First-principles data

zinc-blende AsGa, substitutional silicon on the arsenic site next to a gallium monovacancy (SiAs–VGa) by hybrid DFT (HSE06) (remark: Si_As–v_Ga(0) can rearrange into a lower defect; Si_As–v_Ga can rearrange into a lower defect; v_Ga can rearrange into a lower defect) → binding energy (positive if they attract) (Fermi level at the valence band's top) 1.20 eV, binding energy (positive if they attract) (between neutral defects) 1.20 eV
AlGeS₃Tl (P2₁/m, monoclinic), aluminum antisite on the germanium site (AlGe), at the chemical potential limit most favorable to the defect by r2SCAN with HSE06 band edges (remark: further charges may be stable) → formation energy with Fermi level in mid gap 1.14 eV
arsenopyrite AsFeS, arsenic monovacancy (VAs) by r2SCAN with HSE06 band edges (remark: further charges may be stable) → unpaired electrons (charge +1) 2, unpaired electrons (charge -1) 2
rutile GeO2 (P42/mnm), F on O's site next to F on O's site by hybrid DFT (HSE06) → binding energy (positive if they attract) (F_O(+1) + F_O(+1) → F_O–F_O(+2)) -0.25 eV
Cl₂Se₂U (C2/m, monoclinic) by r2SCAN+rVV10 → layer electron affinity 4.84 eV, layer thickness between outermost nuclei 4.39 Å, layer spacing in the crystal 6.31 Å, shortest contact between layers 3.34 Å
monoclinic ZrO2 (P21/c), Ca on Zr's site next to Ga on Zr's site by DFT (r2SCAN) → lowest energy found relative to the nearest pair (charge -3, 4.56 Å apart) 0.16 eV
(101)-oriented SbTaZr surface (I4/mmm, tetragonal), terminated by Sb over Ta and, on the other side, terminated by Zr over Ta by DFT (r2SCAN) → mean surface energy 1.89 J/m², mean tensile surface stress averaged over directions 1.3 N/m
(110)-oriented As₄GeHg₂Si surface (I4̄, tetragonal), terminated by As over HgSi and, on the other side, terminated by As over HgGe by r2SCAN+rVV10 → mean surface energy 0.65 J/m², mean tensile surface stress averaged over directions 0.8 N/m
Mg3HgSe4 (P-43m), Se vacancy by r2SCAN+rVV10 with HSE06 band edges (remark: further charges may be stable) → transition level above valence band (+2/0) 1.13 eV, transition level below conduction band (+2/0) 1.20 eV
Ba2Ge (Pnma), Y on Ba's site, site 4c at 0.15 0.25 0.58 by hybrid DFT (HSE06) (remark: further charges may be stable) → transition level above valence band (+1/0) 0.31 eV, transition level below conduction band (+1/0) 0.00 eV
CaO₅Se₂ (Pbca, orthorhombic), calcium monovacancy (VCa) by r2SCAN with HSE06 band edges → unpaired electrons (charge +2) 2, unpaired electrons (charge 0) 0.00, unpaired electrons (charge -1) 1, unpaired electrons (charge -2) 0.00
C₂TaTi (P4/mmm, tetragonal), dilute Au solute by DFT (r2SCAN) (remark: it replaces C; with a chemical potential of -0.82 eV for the replaced atom) → heat of solution from its element 3.60 eV
CdHgS₂ (Pmn2₁, orthorhombic), substitutional lanthanum on the mercury site (LaHg), at the chemical potential limit most favorable to the defect by r2SCAN+rVV10 with HSE06 band edges → formation energy with Fermi level at valence band top (charge +1) 0.11 eV, formation energy with Fermi level at valence band top (charge 0) 1.34 eV, formation energy with Fermi level at valence band top (charge -1) 3.22 eV
γ-O₂Te (P2₁2₁2₁, orthorhombic), substitutional aluminum on the tellurium site (AlTe) by r2SCAN with HSE06 band edges (remark: further charges may be stable) → zero phonon line (hole capture at charge -3) 3.41 eV, relaxation energy (hole capture at charge -3) 1.10 eV, mean phonon energy (hole capture at charge -3) 37 meV, classical barrier to nonradiative capture (hole capture at charge -3) 1.20 eV, emission peak if radiative (hole capture at charge -3) 2.31 eV, emission width at 300 K (hole capture at charge -3) 0.61 eV
Ag10Si4O13 (P-1), O vacancy, site 2i at 0.02 0.79 0.12, in equilibrium with the phases into which the crystal would decompose by r2SCAN with HSE06 band edges (remark: further charges may be stable) → formation energy with Fermi level in mid gap 3.00 eV
Se₄Te₂W₃ (P6̄m2, hexagonal), tungsten monovacancy (VW), Wyckoff position 1a at (0, 0, 0), chemical potentials most favourable to the defect by r2SCAN+rVV10 with HSE06 band edges → formation energy with Fermi level in mid gap 2.05 eV